Calculated properties

formula; symmetry; system; theory; remark; RPBE transition-state energy for H2 dissociation [eV]; dissociative chemisorption energy of H2 with fragments on neighbouring sites at the RPBE level [eV]
Ta5Nb2Te; P21/c; (100) surface; RPBE; on (100), next to Nb; 0.69; -0.77